Simulation summary

1. InGaZnO4 in the amorphous state, In atom (bonded to 5 O; to 6 O without the defect; 2.43 Å from the defect) at an O vacancy (charge +2; the missing O was bonded to 2 In, 1 Ga and 1 Zn; nearest metals Ga at 2.1 Å, In at 2.4 Å, Zn at 2.6 Å, In at 2.8 Å and Zn at 3.2 Å): r²SCAN (remark: not checked against measurements; a learned potential made the glass; includes a lasting rearrangement of the glass; without the cell's charged background, about 0.2 eV higher per unit of positive charge; with the core hole its sign may differ) initial-state In 1s binding energy relative to the average for indium in the defect-free film 0.47 eV, initial-state In 1s core-level shift (CLS) from the same atom's binding energy in the pristine structure 0.17 eV